When cubic PtNi₃Al₄ intermetallic (space group Im3̄m, cubic) is calculated with LAK, the formation energy is -0.69 eV/atom.
When MgPbC4N4S4 (space group I-4) is calculated with r2SCAN0, the volume is 20.3 A^3/atom.
We ran LDA on tetragonal titanium germanide Ti₂Ge (space group I4/mmm, tetragonal) and found that its electronic density of states near the Fermi level (within about 0.2 eV) is 0.693 states/eV per atom and its ⟨vF⟩ is 2.233 10⁵ m/s.
We ran HSE on orthorhombic CsNa₂Bi intermetallic (space group Pmmn, orthorhombic) and found that its wavenumber of the lowest-lying optical phonon at the Brillouin zone centre (negative if imaginary) is 36.64 cm-1.
We ran GGA-PBEsol on trigonal indium cadmium gallium fluoride InCdGaF₆ (space group P312, trigonal) (+3.6% biaxial strain in the (0001) plane, other dimensions held) (remark: without LO-TO splitting) and found that its highest-frequency Γ mode without LO–TO splitting is 466 cm-1.
We ran HSEsol on orthorhombic ordered W₀.₅Mo₀.₅Pt (space group Pmm2, orthorhombic) and found that its electronic density of states near the Fermi level (within about 0.2 eV) is 0.417 states/eV per atom and its ⟨vF⟩ is 5.358 10⁵ m/s.
When hexagonal Mo₂BP (space group P6₃/mmc, hexagonal) is calculated with GGA-PBEsol, the electronic density of states near the Fermi level (within about 0.2 eV) is 0.596 states/eV per atom, the Voigt–Reuss–Hill shear modulus is 121.0 GPa, the VRH-averaged elastic modulus E is 313.1 GPa, the C11 is 362.9 GPa, the C12 is 145.0 GPa and the C13 is 230.7 GPa.
When Ga3AlN4 (space group R3m) (+1.6% uniaxial strain along [11-20], other dimensions held) is calculated with GFN1-xTB (tight binding) (remark: without LO-TO splitting), the highest-frequency Γ mode without LO–TO splitting is 520 cm-1.
We ran r2SCAN+rVV10 on orthorhombic Co₄GaSn₃ intermetallic (space group Pmmm, orthorhombic) and found that its volume is 14.2 A^3/atom.
We ran LDA on Mn3AgAs (space group P-4m2) and found that its electronic density of states near the Fermi level (within about 0.4 eV) is 1.086 states/eV per atom and its maximum spin magnetic moment on a single atom is 2.982 μ_B.
We ran N12-SX on cubic MgYIr₄ intermetallic (space group F4̄3m, cubic) and found that its theoretical band gap is 0.00 eV.
When tetragonal Ca₂NF (space group I4₁/amd, tetragonal) is calculated with HSE, the theoretical band gap is 2.81 eV.
We ran r2SCAN-L on monoclinic zinc silicide ZnSi (space group P2₁/m, monoclinic) (remark: doubtful: it includes the strain energy of another functional's geometry) and found that its formation energy is 0.23 eV/atom.
We ran r2SCAN-L on monoclinic magnesium scandium hafnium nitride MgSc₂HfN₄ (space group P2/m, monoclinic) (+2% uniaxial strain along [100]) (remark: doubtful: the gap is so narrow that the bands may be crossed or inverted) and found that its theoretical Eg (direct) is 0.026 eV.
When orthorhombic AlB₂N₃ (space group Imm2, orthorhombic) (at 8 GPa) is calculated with BEEF-vdW, the theoretical Eg (direct) is 3.574 eV.
When tetragonal beryllium lithium gallium selenide Be₂LiGaSe₄ (space group I4̄2m, tetragonal) is calculated with r²SCAN (remark: without LO-TO splitting), the highest-frequency Γ mode without LO–TO splitting is 514 cm-1.
We ran HSE on tetragonal AgCu₂AsSe₄ (space group I4̄2m, tetragonal) (remark: doubtful) and found that its theoretical Eg (direct) is 0.594 eV.
When orthorhombic Li₄CuNI₂ (space group Immm, orthorhombic) is calculated with GGA-PBEsol, the formation energy is -0.83 eV/atom.
When orthorhombic Ba₂Bi₃ intermetallic (space group Immm, orthorhombic) (+2% biaxial strain in the (001) plane) is calculated with MACE-MPA-0 (machine-learned potential), the wavenumber of the lowest-lying optical phonon at the Brillouin zone centre (negative if imaginary) is 35.72 cm-1.
When rhombohedral lanthanum indium sulfide La₃InS₆ (space group R3, rhombohedral) is calculated with GGA-PBEsol, the theoretical Eg (direct) is 1.979 eV.
When tetragonal In (space group I4/mmm, tetragonal) (+3% biaxial strain in the (100) plane) is calculated with r2SCAN+SOC (remark: doubtful), the energy difference ΔE with respect to the unstrained lattice is 10.03 meV/atom.
When tetragonal NbPdPt intermetallic (space group I4mm, tetragonal) is calculated with PET-OMat-S (machine-learned potential), the bulk modulus B is 204 GPa.
When LiAlSe2O8 (space group C2/m) is calculated with r2SCAN+D3(BJ), the volume is 11.2 A^3/atom.
When tetragonal MgPt₂In intermetallic (space group I4/mmm, tetragonal) is calculated with GGA-PBEsol, the θD from the mean sound velocity is 284.4 K.